DFT results

compound; system; method; remark; result
O vacancy decorated with NH near the interface of amorphous Al2O3 on amorphous InGaZnO4; in the amorphous InGaZnO4, 1.5 Å away from interface 1; HSE06; "one site in one model; the passivant doesn't stay bonded at the defect"; total spin magnetisation in charge state +6 0.00 Bohr magnetons
Re interstitial within a freestanding 2H-MoS2 monolayer; -; HSE06; "the same atoms are lower as another defect; such sites, shapes and spins missed their lab check"; "net magnetic moment from spin at q = +1 0.0 Bohr magnetons; shortest Re–Mo bond length, charge state +1 2.19 angstrom; Bader charge on Re (q = +1) 0.75 e; net magnetic moment from spin at q = 0 1 Bohr magnetons; shortest Re–S bond length, charge state 0 2.23 angstrom; Bader charge on Re (q = 0) 0.70 e"
O vacancy with added H near the interface of SiO2 on the polar faces of 4H-SiC (model 3); depth 0.8 Å in a-SiO2 from interface 1, on Si-face 4H-SiC (0001); HSE06; "one site in one model; the passivant doesn't stay bonded at the defect"; "total spin magnetisation in charge state +2 1 Bohr magnetons; d_min of the H atom (bond to O, q = +2) 0.991 angstrom; partial charge of the hydrogen atom from intrinsic atomic orbitals, charge state +2 0.42 e; max. Hirshfeld spin per atom (Si, q = +2) 0.24 Bohr magnetons"
Ga vacancy with added 2 H near the interface of Si3N4 on the polar faces of Al0.25Ga0.75N; in Al0.25Ga0.75N, 3.2 Å from the metal-polar Al0.25Ga0.75N(0001)/Si3N4 interface (no. 1); HSE06; one site in one model; "total spin magnetisation in charge state +2 1 Bohr magnetons; max. Hirshfeld spin per atom (N, q = +2) 0.73 Bohr magnetons"
As on Si's site near the interface of pseudomorphic Si0.75Ge0.25 on Si(001); 2.0 Å into the Si from interface 1, Si coordination 4; HSE06; one site in one model; "total spin magnetisation in charge state +1 0.00 Bohr magnetons; d_min of the As atom (bond to Si, q = +1) 2.418 angstrom; partial charge of the arsenic atom from intrinsic atomic orbitals, charge state +1 0.02 e"
near-interface H interstitial at Al2SiO5 on GaN(0001); in a-Al2SiO5, 2.8 Å from interface 2 with the N face (000-1) of GaN, relaxed with 1 O bond(s) at charge +1 and 1 Al bond(s) at charge -1; HSE06; one site in one model; "total spin magnetisation in charge state -1 0.00 Bohr magnetons; d_min of the H atom (bond to Al, q = -1) 1.556 angstrom; partial charge of the hydrogen atom from intrinsic atomic orbitals, charge state -1 -0.27 e"
B substituting for Si, plus added H, near the SiO2/Si(001) interface in structural model 3; Si side of interface 1, d = 7.7 Å; HSE06; one site in one model; total spin magnetisation in charge state 0 0.00 Bohr magnetons
an O vacancy with added F near the interface of Al2O3 on As-terminated In0.5Ga0.5As(001); 1.8 Å into the amorphous Al2O3 from interface 1, the upper As-terminated (001) face of In0.5Ga0.5As against Al2O3; HSE06; one site in one model; "total spin magnetisation in charge state +1 0.00 Bohr magnetons; d_min of the F atom (bond to Al, q = +1) 1.796 angstrom; partial charge of the fluorine atom from intrinsic atomic orbitals, charge state +1 -0.51 e"
O vacancy with 2 added H atoms near the monoclinic HfO2(001)/amorphous SiO2 interface; in the amorphous SiO2, 6.2 Å away from interface 1; HSE06; "one site in one model; the passivant doesn't stay bonded at the defect"; total spin magnetisation in charge state +4 0.00 Bohr magnetons
one Br guest atom on suspended monolayer graphene with a V_2 vacancy in which the 4 rim carbons are replaced by O; saddle-point configuration for penetration; rev-vdW-DF2 on r2SCAN+rVV10 geometries; bonds of the sheet break open; net magnetic moment 0.00 Bohr magnetons
In_Hf near the a-HfO2/a-In3GaZn2O8 interface; at a depth of 1.2 Å in amorphous HfO2 from interface 2, 6-fold coordinated by O; HSE06; one site in one model; "total spin magnetisation in charge state 0 1 Bohr magnetons; d_min of the In atom (bond to O, q = 0) 2.073 angstrom; partial charge of the indium atom from intrinsic atomic orbitals, charge state 0 1.14 e; max. Hirshfeld spin per atom (O, q = 0) 0.65 Bohr magnetons"